Simulation summary

NbMoAl6 in P4/mmm, -3% uniaxial strain along [001] / mBEEF / average DOS within approximately ±0.2 eV of the Fermi level: 0.461 states/eV per atom / strain energy: 10.37 meV atom⁻¹ / uniaxial stress σ (positive in tension): -7.309 GPa
Mg2Al in C2/c / OFR2 / V/N: 20 Å^3/atom
LiLaCaSSe₂ in Cmcm / WC / calculated energy band gap: 1.5 eV
CuRhLa₂B₂N₂ in P4̄m2 / BLYP / V/N: 15 Å^3/atom
PtPd₂W in I4/mmm / EAM (force field) / B_0: 208 GPa
La2MnRu3As4 in P-4m2, on the lattice of La2MnCo3As4 / r2SCAN / net magnetization: 0.3 μB per atom
ordered Nb₂In₀.₅Ga₀.₅C in P6̄m2 / WC / reflectance at 589 nm: 48.97 % / RI at 589 nm: 3.912 / extinction coefficient k at 589 nm: 2.557 / RI at 193 nm: 1.966 / extinction coefficient k at 193 nm: 2.804
B8 barium monoxide, (101̄0) plane strained biaxially by -1% / LDA (remark: doubtful) / electron effective mass: 0.49 m₀; vs measured: unstrained BaO (phase not stated): electron mass 0.86 m_e (500 to 700 K, polaron, Hall mobility)